Calculations on orthorhombic Cs<sub>2</sub>Pt<sub>3</sub>Se<sub>4</sub> (No. 69) with GW (G0W0@r²SCAN) yield a calculated lowest direct bandgap of 2.40 eV, a Z factor at the valence band edge of 0.76, a quasiparticle renormalization factor Z at the CBM of 0.78, a calculated energy gap including spin-orbit interaction of 2.27 eV and a calculated lowest direct bandgap including spin-orbit interaction of 2.37 eV.
Measurements on MgSO4 (phase not stated) find a cohesive energy of 2708.1 kJ/mol (298.15 K, atomisation enthalpy at 298 K) and a density of 2.96 g/cm³. Calculations on MgSO4 (F-43m) with r2SCAN yield an energy above the convex hull of 79 meV/atom, a crystal binding energy relative to isolated atoms of 4.72 eV/atom and a crystallographic density D<sub>x</sub> of 1.68 g cm⁻³.
With r2SCAN, we obtain for Ca2PdAl6 (P-3m1) a Re(ε) at 633 nm of -7.3 and an absorptive part ε<sub>2</sub> of the complex permittivity for 633 nm light of 17.
With r2SCAN, we obtain for orthorhombic Sr<sub>2</sub>Pd<sub>2</sub>Ag (No. 71) a magnitude of C<sub>Q</sub>(Pd) of 194 MHz, a highest ν<sub>NQR</sub>(Pd) of 53.6 MHz, a V<sub>zz</sub>(Ag) of -10.9 ×10²¹ V/m² and an Ag-site field-gradient asymmetry parameter of 0.91.
Calculations on monoclinic PbTe<sub>5</sub>O<sub>11</sub> (No. 15) with r²SCAN shifted to the HSE06 gap yield a n<sub>b</sub>(589 nm) of 2.15, a refractive index at 589 nm in a direction 21° from the a axis of 2.18 and a refractive index (589 nm, 13° from c) of 2.27.
With r²SCAN+rVV10 shifted to the HSE06 gap, we obtain for Ba5As2PO (Cmc21) a calculated absorption onset relative to the band gap of 0.15 eV, a threshold energy for direct absorption of 10 per micrometer of 1.00 eV, a linear absorption coefficient (direct transitions, 589 nm) of 12 per μm and an ideal solar conversion efficiency of a 0.5 micron thick PV cell without phonon-assisted absorption of 19.8 %.
With r²SCAN+rVV10, we obtain for orthorhombic Ca<sub>2</sub>GeSe<sub>4</sub> (No. 62) a bulk modulus of 37.8 GPa.
With r²SCAN+rVV10 shifted to the HSE06 gap, we obtain for LiSc(IO3)4 (P-1) a static refractive index n(0) of 2.01, an electronic dielectric constant of 4.02, a 589 nm refractive index of 2.06, an optical birefringence (λ → ∞) of 0.174, a Δn at 589 nm of 0.191 and an Abbe coefficient of 27.
With r2SCAN, we obtain for orthorhombic SrAu<sub>6</sub>Zn<sub>6</sub> (No. 71) a Drude plasma energy ħΩ_p of 5.69 eV, a √⟨v_F²⟩ of 8.88 ×10⁵ m/s, a ρ·λ of 14.1 ×10⁻¹⁶ Ω m², a lowest Drude plasma frequency of 5.15 eV, a maximum plasma frequency of 6.51 eV and a product of bulk resistivity and mean free path (ρ<sub>0λ</sub>) along the optimal axis of 11.3 ×10⁻¹⁶ Ω m².
Calculations on Ni5Sb (Cmme) with r2SCAN yield a calculated energy gap including spin-orbit interaction of 0.00 eV.
With HSE06, we obtain for trigonal Rb<sub>3</sub>Na(BO<sub>3</sub>)<sub>2</sub> (No. 164) a calculated E<sub>gap</sub> of 1.86 eV.
Calculations on triclinic C<sub>15</sub>H<sub>18</sub>N<sub>2</sub>O<sub>2</sub>S (No. 2) with r²SCAN+rVV10 yield a V<sub>zz</sub>(S) of 1.61 ×10²¹ V/m², a S-site field-gradient asymmetry parameter of 0.03, a magnitude of C<sub>Q</sub>(S) of 2.70 MHz and a highest ν<sub>NQR</sub>(S) of 1.35 MHz.